DFT-r2SCAN predicts that the Fe$_{Ge}$ defect in Ga$_2$GeO$_5$ [Pnnm] (sublattice concentration 1/4) has a M$_{tot}$ per cell of 4 μB and a max. atomic spin moment m$_s$ of 3.078 μB.

DFT-r2SCAN predicts that a neutral O interstitial in Mg2AgF5 [Cmcm] (48-atom cell) has a M$_{tot}$ per cell of 2 μB and a max. atomic spin moment m$_s$ of 1.163 μB.

DFT-r2SCAN predicts that the La$_{Sr}$ defect in MgSrCs$_2$Br$_6$ [Fm-3m] (dopant: La, 14.3%) has a M$_{tot}$ per cell of 1 μB and a max. atomic spin moment m$_s$ of 0.474 μB.

r2SCAN+D4 gives the P$_{Se}$ defect (site 3 of 5) in Ga$_7$InTe$_3$Se$_5$ [P3m1] (sublattice concentration 1/15) (remark: doubtful) a M$_{tot}$ per cell of 0.118 μB and a max. atomic spin moment m$_s$ of 0.034 μB.

DFT-PBEsol predicts that the Co$_{Li}$ defect (6-fold site) in Li$_4$NCl [C2/m] (-1.5% biaxial strain in the (10-10) plane (indexed on the ordered cell), 1 in 16) has a M$_{tot}$ per cell of 2 μB and a max. atomic spin moment m$_s$ of 1.606 μB.

DFT-PBEsol predicts that a neutral missing Al atom in LaAlGeO5 [C2/c] (48-atom cell) has a M$_{tot}$ per cell of 1 μB and a max. atomic spin moment m$_s$ of 0.537 μB.

r2SCAN+D3(BJ)-ATM gives Ga substituting for C in ZnCN2 [C2] (1 in 8) a M$_{tot}$ per cell of 1 μB and a max. atomic spin moment m$_s$ of 0.623 μB.

BEEF-vdW predicts that the Cd$_{Cu}$ defect in stannite copper iron tin sulfide (sublattice concentration 1/8) (remark: not the ground state) has a M$_{tot}$ per cell of 15.02 μB and a max. atomic spin moment m$_s$ of 3.086 μB.